DFT results

- Ta3CuAl2C (space group Fd-3m): r²SCAN interband ε2 (3 eV) 14, interband ε2 (5 eV) 11